formula  space group  method  result
TiSiO4 (titanium orthosilicate)  Cmmm, no. 65  DFT (PBE)  volumetric mass density 4.138 g/cm3; mean nearest-neighbour distance 1.840 Å; lattice constant a 6.296 Å; cell parameter along the b axis 6.360 Å; c-axis length 2.805 Å; Ti-site bond length averaged over the 6 nearest neighbours 1.958 Å
Fe3TeO6  R3, no. 146  DFT (PBEsol)  volumetric mass density 5.953 g/cm3; mean nearest-neighbour distance 1.994 Å; lattice constant a 5.229 Å; c-axis length 13.82 Å; Fe-site bond length averaged over the 6 nearest neighbours 2.063 Å
NaLiTaNbO6  R3, no. 146  DFT (PBE)  volumetric mass density 5.682 g/cm3; mean nearest-neighbour distance 1.983 Å; lattice constant a 5.389 Å; c-axis length 13.94 Å; Na-site bond length averaged over the 12 nearest neighbours 2.793 Å
SbGaBN3  Cm, no. 8  DFT (PBEsol)  volumetric mass density 6.213 g/cm3; mean nearest-neighbour distance 1.725 Å; lattice constant a 10.60 Å; cell parameter along the b axis 2.973 Å; c-axis length 4.440 Å; ∠(a, c) of the conventional cell 111.0 °